First-principles data

Calculations on Au₂AgZn in #123 (P = 4 GPa) with PET-OMAD-S (machine-learned potential) yield a softest optical mode frequency at q = 0 (negative if unstable) of 66.70 cm^-1.
Calculations on K₂CdZnF₆ in #225 with PBEsol yield a softest optical mode frequency at q = 0 (negative if unstable) of -74.71 cm^-1, a mean clamped-ion dielectric constant of 2.409, a long-wavelength refractive index n_∞ averaged over polarisation directions of 1.552 and a birefringence n_∥ − n_⊥ relative to the optic axis of 0.000.